Simulation summary

When Co3 Li1 O5 (space group P$\bar{1}$, no. 2) is calculated with r2SCAN+U, the site magnetic moment (max.) is 2.60 μ_B, the magnetic polarization J is 0.00 T and the lowest energy among non-FM spin configurations, referenced to FM is -2 meV per magnetic atom.

We ran r2SCAN+rVV10 on Co2MnF6 (space group Immm) and found that its volume is 10.5 Å³ per atom.

When I5 K1 Pb2 (space group I4/mcm, no. 140) is calculated with HSE, the calculated E$_g$^dir is 2.66 eV.

When Li1 Na1 Rb2 Te2 (space group P$\bar{4}$m2, no. 115) is calculated with r²SCAN, the volume is 35.3 Å³ per atom.

When Cu1 Sn1 Tb1 (space group P6$_3$mc, no. 186) is calculated with r²SCAN (remark: 4f moments left out), the magnetic moment is 0.00 μB per atom.

When Li3ScBr4Cl2 (space group C2) is calculated with HSE, the calculated electronic band gap is 4.59 eV.

When Au12Se2S5 (space group P2) is calculated with r2SCAN+D4, the volume is 25.1 Å³ per atom.

When F10 Hg3 Zr1 (space group Cmcm, no. 63) is calculated with PBE0, the magnetic moment is 0.00 μB per atom.

When I1 Mo1 S1 (space group F$\bar{4}$3m, no. 216) is calculated with HSEsol, the calculated electronic band gap is 1.75 eV.

When CsKPt3Se4 (space group Fmm2) is calculated with HSE, the calculated E$_g$^dir is 2.11 eV.

We ran r2SCAN+U on Cd1 Cl1 O2 Y1 (space group P3m1, no. 156) and found that its volume is 17.0 Å³ per atom.

When Fe1 O2 Tl1 (space group Ima2, no. 46) is calculated with r2SCAN+U, the mass density is 7.47 g/cc and the E$_{hull}$ (compound itself excluded from the hull) is -15 meV/atom.

We ran r2SCAN+rVV10 on Cu4 Nd1 Te4 (space group R$\bar{3}$m, no. 166) and found that its mass density is 6.69 g/cc, its E$_{hull}$ (compound itself excluded from the hull) is 117 meV/atom and its N(E$_F$) is 0.35 per eV per atom.

We ran r²SCAN on BaHgBi (space group P63/mmc) and found that its formation energy from the elements is -0.72 eV atom⁻¹.

We ran r²SCAN on Al1 Fe2 Te4 (space group Fd$\bar{3}$m, no. 227) and found that its mass density is 5.78 g/cc, its E$_{hull}$ (compound itself excluded from the hull) is 121 meV/atom, its atomisation energy per atom is 3.30 eV atom⁻¹ and its N(E$_F$) is 0.26 per eV per atom.

When As4 Cs1 Fe4 (space group Cmmm, no. 65) is calculated with r²SCAN, the formation energy from the elements is -0.22 eV atom⁻¹.

We ran r²SCAN on Cl4 Gd3 La1 O4 (space group Amm2, no. 38) and found that its mass density is 6.26 g/cc, its E$_{hull}$ (compound itself excluded from the hull) is 8 meV/atom and its atomisation energy per atom is 6.12 eV atom⁻¹.

When Sn1 Y1 Zr1 (space group Pnma, no. 62) (spin polarisation off) is calculated with r²SCAN, the bulk modulus B is 79 GPa.

We ran HSE on Co1 I6 Nb1 (space group R3, no. 146) and found that its electronic band gap at the HSE06 level is 1.15 eV.

When gamma′-Ni3Al (space group Pm-3m) is calculated with GGA-PBE, the formation energy from the elements is -0.43 eV atom⁻¹. When it is measured, the formation enthalpy is -153 kJ/mol (298 K, Knudsen effusion mass spectrometry).

We ran r2SCAN+rVV10 on TiSi2S4Br3 (space group Imma) and found that its formation energy from the elements is -1.00 eV atom⁻¹.

We ran GGA-PBE on K2AuAs (space group Cmcm) and found that its mass density is 4.72 g/cc, its E$_{hull}$ (compound itself excluded from the hull) is -50 meV/atom and its atomisation energy per atom is 2.47 eV atom⁻¹.

When As2 Fe2 Mg1 Mn1 (space group P4mm, no. 99) (double counting: fixed, kelvin: 600) is calculated with PBEsol+DMFT at 600 K with a fixed double counting, paramagnetic, the DMFT gap in the paramagnetic phase is 0.0 eV, the largest dynamically screened local magnetic moment along a single axis in the paramagnetic phase (DMFT) is 3.6 μ_B and the maximum instantaneous local moment along a single axis (DMFT) is 3.76 μ_B.

When Cl2 K3 Rb3 Se4 (space group P$\bar{6}$2m, no. 189) is calculated with HSEsol, the magnetic moment is 0.00 μB per atom.